Calculated properties

HO₂Tl (Pmn2₁, no. 31) was studied in r2SCAN, where its depth of the self-trapped hole's level equals 0.56 eV and its hole self-trapping energy equals 0.062 eV. Bi₂O₅Ti (Cmc2₁, no. 36) was studied in r2SCAN, where its depth of the self-trapped hole's level equals 1.23 eV, its hole self-trapping energy equals 0.43 eV and its depth of the level of a hole self-trapped on O equals 0.00 eV. LuYO2(O2) (Cm) was studied in r2SCAN, where its depth of the self-trapped hole's level equals 1.89 eV and its hole self-trapping energy equals 0.687 eV. Within r²SCAN+rVV10, B₂O₆Pb₃ (C2/m, no. 12) is found to have a depth of the self-trapped hole's level of 1.03 eV and a hole self-trapping energy of 0.373 eV.